DFT results

## [In(H2P2O7)(H2O)5]⁺ dissolved in water, octahedral, singlet, ligand bound by 1 phosphoryl O, protonated at phosphoryl O ×2; ligand, in any protonation state: pyrophosphate
ωB97M-V/SMD//B3LYP-D4 with no outer waters results
energy of the highest occupied molecular orbital: -10.852 eV
orbital energy of the possibly diffuse LUMO: 0.010 eV
ΔE_solv (continuum model): -647.5 kJ/mol
dipole moment about the center of mass: 34.51 D

## SiCl4 on rutile TiO2(110) with a fluorinated surface of 5.2 terminal and 5.2 bridging F per nm², associative (non-dissociative) adsorption at 0.87 nm⁻²
RPA@PBEsol//r2SCAN+rVV10 results
remark: not checked against measurements; depends on the slab's thickness; the surface is metastable, as it has a lower form
E_ads (negative for stable adsorption): -0.30 eV